Calculated properties

## CsRbAu2O4 (Amm2)
optPBE-vdW results
calculated electronic band gap: 1.4 eV